rhombohedral ScAlN2 [R-3m], -1.6% (0001) biaxial strain; PET-OMAD-S+D3(BJ) (machine-learned potential); lattice thermal conductivity at room temperature, averaged over x, y and z: 35.53 W m-1 K-1; in-plane (⊥ c) lattice thermal conductivity at room temperature: 37.33 W m-1 K-1; κL,c(300 K): 31.93 W m-1 K-1; κl,avg (300 K, no isotope scattering): 35.55 W m-1 K-1